We ran LDA on intermetallic Mg5Ag3 [Cmmm] (remark: doubtful: it includes the strain energy of another functional's geometry) and found that its E_form is -0.19 eV atom⁻¹.
When intermetallic Rh2Au [P-3m1] is calculated with r²SCAN-L, the average DOS within approximately ±0.2 eV of the Fermi level is 1.425 states/eV per atom and the average vF is 3.330 10⁵ m/s.
When TlAlPAs [Cm] (on the lattice of InAlPAs) is calculated with AM05, the computed Eg is 0.36 eV.
We ran TM on NbMnRuGa [F-43m] and found that its magnetic moment is 0.23 μB per atom.